Simulation summary

Compound	Space group	Functional	Result
Co2Ge	Pnma	r²SCAN	formation energy 0.01 eV per atom
RuNbO4	Cmmm	time-dependent r2SCAN	main peak of electron energy loss by TDDFT 27.2 eV
RbV(HPO3)2	Cmc21	HSE	free path beyond which half of the heat is carried at 300 K by the Boltzmann equation in HSE06 6.9 nm; share of the heat-carrying phonons' scattering that is by four-phonon collisions at 300 K by the Boltzmann equation in HSE06 21.0 %
Ba3TaAs3O	Pnma	strained cells' stresses (r2SCAN+rVV10)	longitudinal modulus, as AMSET was given it 65 GPa